tetragonal MgZr2In2 (#127) | DFT (r2SCAN) | ΔE_f -0.25 eV per atom
orthorhombic PrPd2Ga (#62) | DFT (r2SCAN) | ΔE_f -0.87 eV per atom
monoclinic NbMnNi4 (#12) | DFT (r2SCAN) | ΔE_f -0.18 eV per atom
tetragonal TaCoNi2 (#139) | DFT (r2SCAN) | ΔE_f -0.23 eV per atom
Li2CeNiO4 (I-4m2) | r²SCAN+U | ΔE_f -2.41 eV per atom
cubic MgIrPtGa (#216) | DFT (r2SCAN) | ΔE_f -0.62 eV per atom
trigonal Cs3NdSb2O6 (#164) | DFT (r2SCAN) | ΔE_f -2.10 eV per atom
cubic La4RuAg (#216) | DFT (r2SCAN) | ΔE_f -0.26 eV per atom
orthorhombic AgSn2Se3 (#71) | DFT (r2SCAN) | ΔE_f -0.35 eV per atom
orthorhombic BaMg5In7 (#44) | DFT (r2SCAN) | ΔE_f -0.24 eV per atom
tetragonal Y5ZrAg4 (#123) | DFT (r2SCAN) | ΔE_f -0.22 eV per atom
monoclinic La2PdIn2 (#12) | DFT (r2SCAN) | ΔE_f -0.72 eV per atom
cubic VCr (#227) | DFT (r2SCAN) | ΔE_f 0.08 eV per atom
orthorhombic Ba3Ga4 (#71) | DFT (r2SCAN) | ΔE_f -0.50 eV per atom
cubic Sr7LaFe8O24 (#221) | r²SCAN+U | ΔE_f -2.32 eV per atom
monoclinic ordered Sr0.5Ca2.5P2 (#12) | r²SCAN+rVV10 | ΔE_f -1.26 eV per atom
Y4AgTeSe2 (P2/m) | r²SCAN+rVV10 | ΔE_f -1.45 eV per atom
orthorhombic Mg14ZnSb (#38) | DFT (r2SCAN) | ΔE_f -0.02 eV per atom
trigonal Sr3Al2TaO9 (#164) | DFT (r2SCAN) | ΔE_f -3.20 eV per atom
rhombohedral Pb4Y3BiO14 (#166) | DFT (r2SCAN) | ΔE_f -2.02 eV per atom
monoclinic PbGaIBr4 (#12) | r²SCAN+rVV10 | ΔE_f -0.85 eV per atom
orthorhombic TlBi2UO8 (#65) | DFT (r2SCAN) | ΔE_f -1.75 eV per atom
Rh2TiSb (I4/mmm) | DFT (r2SCAN) | ΔE_f -0.69 eV per atom
tetragonal CeHoZn2As2O2 (#99) | DFT (r2SCAN) | ΔE_f -2.03 eV per atom
orthorhombic CaYSn2 (#38) | DFT (r2SCAN) | ΔE_f -0.76 eV per atom
Ba3PdAg (Cmcm) | DFT (r2SCAN) | ΔE_f -0.34 eV per atom
tetragonal K4LiNp3O12 (#139) | r²SCAN+U | ΔE_f -2.65 eV per atom
tetragonal Cs3Cu2F7 (#139) | DFT (r2SCAN) | ΔE_f -2.41 eV per atom
monoclinic Ti2RhPt (#12) | DFT (r2SCAN) | ΔE_f -0.89 eV per atom
rhombohedral ordered Cs0.5Li0.5BBr4 (#148) | r²SCAN+rVV10 | ΔE_f -1.02 eV per atom
Sr2Co2O5 (Cm) | r²SCAN+U | ΔE_f -2.05 eV per atom
orthorhombic Y2Pt5Cu5 (#47) | DFT (r2SCAN) | ΔE_f -0.64 eV per atom